Computed values

* α-cristobalite SiO2(101) with 4.9 single silanols per nm², band of the Si-O stretch of OH bonded to Si (mixed with the motion of the slab's own bonds; one mode per cell) at the reacting site before the step O-HfCl3* + MeOH → O-HfCl2(OMe)* + HCl (earlier: HfCl4 binds at O-H and loses Cl as HCl), 1.6 nm² cell: DFT-PBEsol mean bond length ⟨r⟩ of the stretching bonds 1.628 Å